First-principles data

With LDA, we obtain for the Ag$_{2}$In$_{2}$GeO$_{6}$(110) surface (No. 12) (9.4 Å thin film) (remark: doubtful: it includes the strain energy of another functional's geometry) a surface energy of 1.11 J/m². Calculations on the SrSb$_{2}$(010) surface (No. 11) (6.5 Å thin film) with HSE06 (remark: doubtful: it includes the strain energy of another functional's geometry) yield a surface energy of 0.67 J/m². Calculations on the Hg$_{3}$Zn$_{2}$Te$_{5}$(11$\bar{2}$0) surface (No. 160) (4.5 Å thin film) with SevenNet-0+D3(BJ) (machine-learned potential) yield a surface energy of 0.25 J/m². Calculations on the Zr$_{2}$NbAu(110) surface (No. 123) (7.3 Å thin film) with r2SCAN yield a surface energy of 1.79 J/m². With PBEsol, we obtain for the HgAs$_{2}$(11$\bar{2}$0) surface (No. 164) (7.4 Å thin film) a surface energy of 0.32 J/m². Calculations on the monoclinic wolframite-type copper(II) tungstate(010) surface (5.5 Å thin film) with PBEsol+SOC (remark: not the ground state; doubtful: it includes the strain energy of another functional's geometry) yield a surface energy of 0.32 J/m². With PBEsol, we obtain for the CaTlSbCl$_{6}$(11$\bar{2}$0) surface (No. 149) (3.5 Å thin film) a surface energy of 0.22 J/m². With BEEF-vdW, we obtain for the InAl$_{2}$P$_{2}$As(100) surface (No. 119) (6.0 Å thin film) (remark: doubtful: it includes the strain energy of another functional's geometry) a surface energy of 0.85 J/m². With PBEsol, we obtain for the (100) surface of ε1-Cu3Ge (Pmmn) (6.2 Å film) a surface energy of 1.19 J/m². With mBEEF, we obtain for the Y$_{3}$GeC(100) surface (No. 63) (5.5 Å thin film) (remark: doubtful: it includes the strain energy of another functional's geometry) a surface energy of 1.27 J/m². With PET-MAD-S 1.6 (machine-learned potential), we obtain for the (11-20) surface of Hf4InGaN2 (P-6m2) (6.4 Å film) a surface energy of 1.96 J/m². Calculations on the (100) surface of Ti2Nb5Mo (I4/mmm) (9.1 Å film) with r2SCAN+D3(BJ)-ATM yield a surface energy of 2.40 J/m². With PBEsol, we obtain for the InGa$_{3}$N$_{3}$As(010) surface (No. 8) (5.2 Å thin film) a surface energy of 0.75 J/m². With HSE12, we obtain for the PtNiZn$_{3}$(110) surface (No. 15) (8.2 Å thin film) (remark: doubtful: it includes the strain energy of another functional's geometry) a surface energy of 1.49 J/m². Calculations on the beta-Mn-type Mo$_{3}$Al$_{2}$C(001) surface (3.4 Å thin film) with PET-OMAD-S (machine-learned potential) yield a surface energy of 2.71 J/m². With TM, we obtain for the Ca$_{2}$Rh(101) surface (No. 140) (11.5 Å thin film) (remark: doubtful: it includes the strain energy of another functional's geometry) a surface energy of 0.89 J/m².